Simulation summary

compound; symmetry; system; theory; remark; result
SrPd2As2; I4/mmm; (001) facet, terminated by a half-occupied layer of Sr over As; DFT-r2SCAN; -; direction-averaged surface stress (tensile positive) 1.0 N/m
Ca2GeB2O7; P-42_1m; (101) facet, terminated by O (out of BO3) over Ca, BO2 (out of BO3) and GeO, from the bulk band edges; DFT-HSE06; -; CBM depth below vacuum 1.15 eV
stannite Cu2HgGeS4; I-42m; Al at the Ge position (AlGe), under the most favorable growth conditions for the defect; r2SCAN with HSE06 band edges; -; defect formation energy E^f for a mid-gap Fermi level 0.45 eV
alpha-aluminium oxide; R-3c; vacancy on the Al sublattice next to Si at the Al position (VAl–SiAl); DFT-HSE06; "Si_Al–v_Al(+2) can rearrange into a lower defect; the host may rearrange around Si_Al–v_Al(+2); Si_Al–v_Al can rearrange into a lower defect"; "transition level ε(+2/+1) measured from the VBM 0.47 eV; transition level ε(+2/+1) measured down from the CBM 7.64 eV"
K6Si2O7; P2_1/c; P at the Si position (PSi), under the most favorable growth conditions for the defect; r2SCAN with HSE06 band edges; further charges may be stable; "ΔEf(q = +1) with the Fermi energy at the VBM -2.58 eV; ΔEf(q = -1) with the Fermi energy at the VBM 6.59 eV"
HgBeS2; I-42d; F at the S position (FS), under the most favorable growth conditions for the defect; r2SCAN with HSE06 band edges; -; "ΔEf(q = +1) with the Fermi energy at the VBM 0.01 eV; ΔEf(q = -1) with the Fermi energy at the VBM 3.18 eV; ΔEf(q = -2) with the Fermi energy at the VBM 6.17 eV"
LiGaW2O8; P2/c; N at the O position (NO), Wyckoff position 4g (0.39, 0.12, 0.91), chemical potential limit giving the lowest defect formation energy; r2SCAN with HSE06 band edges; further charges may be stable; defect formation energy E^f for a mid-gap Fermi level 2.78 eV
ferroelectric orthorhombic hafnium dioxide; -; Mg at the Hf position next to Mg at the Hf position (MgHf–MgHf); DFT-HSE06; -; "metastable transition level ε(-1/-2) measured from the VBM 1.17 eV; metastable transition level ε(-1/-2) measured down from the CBM 4.92 eV; metastable transition level ε(-2/-3) measured from the VBM 2.21 eV; metastable transition level ε(-2/-3) measured down from the CBM 3.87 eV"
OsSbSe; P21/c; Cl on Se's site; r2SCAN with HSE06 band edges; -; "unpaired-spin count for q = +1 0.00; unpaired-spin count for q = 0 1; unpaired-spin count for q = -1 0.00"
Y4Hf3O12; P-1; (01-1) facet, terminated by O over O, O, O and O; DFT-r2SCAN; -; O surface-atom displacement along the outward normal, referenced to the slab center -0.13 Å
Sr2In2O5; C2/m; (100) facet, terminated by O over SrO, from the bulk band edges; DFT-HSE06; -; IP 4.82 eV
CuBS2; P2_1; (10-1) facet, terminated by B over S; DFT-r2SCAN; -; direction-averaged surface stress (tensile positive) -0.3 N/m
BaZnAsF; P4/nmm; O at the As position (OAs); DFT-HSE06; -; "transition level ε(+1/0) measured from the VBM 0.99 eV; transition level ε(+1/0) measured down from the CBM 0.01 eV"
GaN (gallium(III) nitride); -; B at the Ga position next to As at the N position (BGa–AsN); DFT-r2SCAN; As_N–B_Ga(+4) may not be converged; metastable transition level ε(+4/+3) measured from the VBM -0.14 eV
Sr2MnO4; I4/mmm; (001) surface, ending in O over Sr; r2SCAN+U; -; Mn magnetic moment (topmost sites, within atomic spheres) 2.55 Bohr magnetons
alpha-magnesium pyrovanadate; -; Si at the vanadium position (Si_V), at (0.19, 0.02, 0.81) on a 4e lattice site; r2SCAN with HSE06 band edges; further charges may be stable; "unpaired-spin count for q = 0 1; unpaired-spin count for q = -1 0.00"
luzonite-type In0.25Ga0.75As; -; As on the In site (AsIn), under the most favorable growth conditions for the defect; r2SCAN+rVV10 with HSE06 band edges; -; "ΔEf(q = +2) with the Fermi energy at the VBM 0.26 eV; ΔEf(q = +1) with the Fermi energy at the VBM 0.72 eV; ΔEf(q = 0) with the Fermi energy at the VBM 1.58 eV; ΔEf(q = -1) with the Fermi energy at the VBM 3.27 eV"
ordered Hf0.5Zr0.5O2; Cmmm; interstitial Zr (Zr_i); DFT-HSE06; further charges may be stable; "transition level ε(0/-1) measured from the VBM 4.84 eV; transition level ε(0/-1) measured down from the CBM 0.47 eV; transition level ε(-1/-2) measured from the VBM 4.89 eV; transition level ε(-1/-2) measured down from the CBM 0.41 eV; transition level ε(-2/-3) measured from the VBM 5.08 eV; transition level ε(-2/-3) measured down from the CBM 0.23 eV"
CaMgSe2; R-3m; Li at the Mg position (LiMg); r2SCAN with HSE06 band edges; further charges may be stable; "transition level ε(0/-1) measured from the VBM 0.08 eV; transition level ε(0/-1) measured down from the CBM 3.28 eV"
ordered AlAs0.5P0.5; P-4m2; H in an interstitial position (H_i); DD-RSH-CAM; -; "transition level ε(+1/-1) measured from the VBM 1.36 eV; transition level ε(+1/-1) measured down from the CBM 0.76 eV"
LaMgCu2; P63/mmc; neutral Cu vacancy, Cu-rich; DFT-r2SCAN; -; unrelaxed formation energy E_f 0.58 eV
HgIn; R-3m; (01-12) facet, terminated by HgIn over HgIn; DFT-r2SCAN; -; "Hg surface-atom displacement along the outward normal, referenced to the slab center 0.09 Å; In surface-atom displacement along the outward normal, referenced to the slab center -0.10 Å"
Ba2Sn0.222Zr0.778O4; I4/mmm; random mixed crystal; DFT-r2SCAN; -; "mixing energy per atom (ΔE_mix) -2.4 meV atom⁻¹; interaction parameter of mixing Ω_mix -0.097 eV per shared site; theoretical density 6.15 g/cm3; relative volume deviation from Vegard's law -0.1 %"
Sr2CuGaO3S; P4/nmm; (100) facet, terminated by Sr2CuGaO3S over Sr2CuGaO3S, from the bulk band edges; DFT-HSE06; -; CBM depth below vacuum 1.92 eV